Computed values

According to r²SCAN+rVV10, the P6₃/mmc Pr (0001)/P3̄m1 La₂O₃ (0001) interface (remark: this method failed a lab check: work of separation) has a work of separation of 1.17 J/m².

At the r²SCAN+rVV10 level, the I4/m Zr₅Te₄ (110)/I4/mcm Co₂B (101) interface shows a work of separation of 2.08 J/m², a shortest distance across of 2.48 Å and a contact potential of -0.818 eV.

According to r²SCAN+rVV10, R-3m KDyS2(10-14) on Pm-3m SrTiO3(110) has a work of separation of 0.771 J/m², a shortest distance across of 2.25 Å and an interface dipole of -0.0182 eV.

At the r²SCAN+rVV10 level, the P6₃/mmc MoTe₂ (0001)/Fm3̄m Cs₂SnCl₆ (111) interface shows a work of separation of 0.257 J/m², a shortest distance across of 3.95 Å and an interface dipole of 0.290 eV.

According to r²SCAN+rVV10, the Pbam PbZrO₃ (011)/Pnma GeS (100) interface has a work of separation of 0.455 J/m², a shortest distance across of 1.98 Å and an interface dipole of -0.545 eV.

At the r²SCAN+rVV10 level, the Cmcm Y₃Ge₄ (001)/Im3̄m W (110) interface, fit 2 shows a work of separation of 3.41 J/m², a shortest distance across of 2.51 Å and a contact potential of -0.598 eV.

At the r²SCAN+rVV10 level, the C2/c Ta₂O₅ (110)/Fm3̄m BaO (100) interface shows a work of separation of 1.61 J/m², a shortest distance across of 1.92 Å and an interface dipole of 2.54 eV.

According to r²SCAN+rVV10, the Fm3̄m PrN (100)/P6₃/mmc MoTe₂ (0001) interface has a work of separation of 0.542 J/m², a shortest distance across of 3.41 Å and an interface dipole of -1.06 eV.

At the r²SCAN+rVV10 level, Fm-3m CaF2(110) on I4mm BaSrTi2O6(100) [perovskite (110)] shows a work of separation of 1.16 J/m², a shortest distance across of 2.09 Å and an interface dipole of -1.87 eV.

At the r²SCAN+rVV10 level, the P3̄m1 MgBr₂ (0001)/P4̄m2 InGaSb₂ (100) [zincblende (110)] interface shows a work of separation of 0.154 J/m², a shortest distance across of 3.65 Å and an interface dipole of -0.128 eV.

According to r²SCAN+rVV10, the F4̄3m TiCoSb (110)/Pm3̄m BaSnO₃ (110) interface has a work of separation of 2.64 J/m², a shortest distance across of 1.81 Å and an interface dipole of -0.255 eV.

According to r²SCAN+rVV10, P21/m Ta2Se3(10-1) on Fm-3m Cu(110), fit 4 has a work of separation of 1.18 J/m², a shortest distance across of 2.33 Å and a contact potential of 0.120 eV.